Computed values

CaMgP$_{2}$Se$_{6}$, neutral $\mathrm{V_{Se}}$ center in a sheet, periodic cell with 30 atoms by GGA-PBEsol (remark: doubtful) → EA 4.12 eV
Ag2PdO2 (Immm) by HSE → calculated bandgap energy 1.13 eV
(100) ScZr$_{2}$Fe surface (No. 62), 9.4-Å-thick slab by HSE03 → average DOS within approximately ±0.2 eV of the Fermi level 0.882 states/eV per atom
chalcopyrite AgAlSe$_{2}$ by GAM → bulk modulus K 43 GPa
Cu$_{2}$CdSnSSe$_{3}$ (No. 8), $\mathrm{Cl_{Se}}$ center (site 2 of 2), substitution level 1/12 by r²SCAN → net magnetic moment of the simulation cell (spin only) 1 Bohr magnetons, maximum local spin moment 0.139 Bohr magnetons
Ba$_{4}$Sr$_{4}$Ge$_{4}$AsSe$_{15}$ (No. 8) by GGA-PBEsol (remark: doubtful) → maximum local spin moment 0.151 Bohr magnetons
KZnP (No. 194), $\mathrm{Se_{P}}$ center, substitution level 1/8 by r²SCAN → cell length a 4.080 angstrom, unit-cell edge length c 10.23 angstrom, avg. dopant–NN distance (3 neighbors) 2.527 angstrom, volume change per atom 1.809 %
epsilon-VPO$_{5}$ (No. 9), $\mathrm{Ge_{P}}$ center, substitution level 1/4 by r²SCAN → ΔE$_{sub}$ 5.00 eV
SrMg2PtIn (I4mm), (100) surface, 10.9 Å film by r²SCAN+SOC → calculated bandgap energy 0.00 eV
NbRh, film, in (101) orientation,, thickness of about 11 Å, with substitution of the outermost Nb by V by GGA-PBEsol → average DOS within approximately ±0.2 eV of the Fermi level 1.014 states/eV per atom, spin polarization P close to the Fermi level -1.77 %, maximum local spin moment 1.300 Bohr magnetons
Mg$_{2}$InSbN$_{4}$ (No. 31) by sX-LDA → calculated width of the largest electronic gap close to E$_{F}$ 1.825 eV, calculated energy separation between the highest filled and lowest empty states 1.825 eV
Cs2PdSb2 (Cmcm), (010) surface, 22.6 Å film by r²SCAN → calculated minimum direct band gap 1.195 eV
TiPdCuIn (F-43m), (110) surface, 4.4 Å film by r²SCAN → vacuum work function 4.27 eV
(110) MoIr$_{3}$Al$_{2}$ surface (No. 123), 12.2-Å-thick slab by HSE → average DOS within approximately ±0.2 eV of the Fermi level 0.325 states/eV per atom
Rb3CrH6 (Fm-3m), (110) surface, 12.3 Å film by r²SCAN → EA 1.20 eV
Cs2TlVSe4 (I-42m), (100) surface, 12.7 Å film by optPBE-vdW → EA 3.96 eV
Ti$_{6}$Bi$_{2}$P (No. 189) by MACE-MPA-0 (machine-learned potential) → c$_{44}$ 72.83 GPa, ν$_{H}$ 0.285, speed of sound (longitudinal, polycrystalline) 5.003 km/s, speed of sound (shear waves, polycrystal) 2.744 km/s, Debye temperature derived from elastic moduli 347.5 K
Cu$_{2}$Ge$_{3}$O$_{8}$ (No. 12) by HISS (remark: not the ground state) → calculated bandgap energy 4.75 eV
(110) Hf$_{3}$Te surface (No. 82), 7.9-Å-thick slab by r²SCAN → mean nearest-neighbour (NN) spacing 2.887 angstrom, slab thickness between the outermost nuclei 6.612 angstrom, shortest interatomic distance d$_{min}$ 2.779 angstrom
TaMnGe (P-62m), (10-10) surface, 5.6 Å film by HSE12s → calculated bandgap energy 0.00 eV
Ti3Ni4 (R-3), Rh substituting for Ti, 1 in 12 by PET-OMat-S (machine-learned potential) → ΔE$_{sub}$ 0.28 eV
(100) Pd$_{8}$AuIn$_{2}$ surface (No. 12), 13.4-Å-thick slab by GGA-PBEsol → vacuum work function 4.51 eV
NpAsTe (No. 129) by DFT-LDA → average DOS within approximately ±0.4 eV of the Fermi level 2.308 states/eV per atom, spin polarization P close to the Fermi level 89.86 %, maximum local spin moment 3.331 Bohr magnetons
HfRuSb (No. 216), neutral $\mathrm{V_{Hf}}$ center, 24-atom host supercell, chemical potentials taken from the elemental phases by DFT-LDA (remark: doubtful: it includes the strain energy of another functional's geometry) → formation energy E$_{f}$ 3.27 eV